First-principles data

[vdW-DF-C09] TaW5As6 (space group Amm2, No. 38) (remark: doubtful: it includes the strain energy of another functional's geometry): E_form = 0.14 eV atom⁻¹
[PBEsol] Sc3Ir2Co (space group P-3m1, No. 164): E_form = -0.81 eV atom⁻¹
[TPSS] Sr3Cu3Zn8 (space group Immm, No. 71) (remark: doubtful: it includes the strain energy of another functional's geometry): E_form = -0.11 eV atom⁻¹
[SCAN+rVV10] Hf8Al3GaN4 (space group R-3m, No. 166) (remark: doubtful: it includes the strain energy of another functional's geometry): E_form = -1.19 eV atom⁻¹
[r²SCAN] TaRh (space group P4/mmm): E_form = -0.50 eV atom⁻¹
[PET-OMat-S (machine-learned potential)] Al2PAs (space group Pca21): E_form = -0.39 eV atom⁻¹
[optB88-vdW] Ta2NbSe6H3 (space group Cm, No. 8): E_form = -0.79 eV atom⁻¹
[r²SCAN] ZrTaCSn (space group P-3m1, No. 164): E_form = -0.66 eV atom⁻¹
[r²SCAN] HfZrRuSi2 (space group C2/m, No. 12): E_form = -0.96 eV atom⁻¹
[r²SCAN] Ti2In (space group Cmcm, No. 63): E_form = -0.21 eV atom⁻¹
[r²SCAN] Al4GaSb3Se3 (space group Pmm2): E_form = -0.55 eV atom⁻¹
[r²SCAN] CaMgAl (space group P-62m): E_form = -0.18 eV atom⁻¹
[PBEsol] CaSc4Ga5 (space group P4/mmm): E_form = -0.60 eV atom⁻¹
[rev-vdW-DF2] TaTcIrAl (space group F-43m, No. 216) (remark: doubtful: it includes the strain energy of another functional's geometry): E_form = -0.71 eV atom⁻¹
[SevenNet-l3i5 (machine-learned potential)] AgCu2 (space group I4/mmm): E_form = 0.08 eV atom⁻¹
[vdW-DF-cx] NaAuSe2 (space group P21/c) (remark: doubtful: it includes the strain energy of another functional's geometry): E_form = -0.44 eV atom⁻¹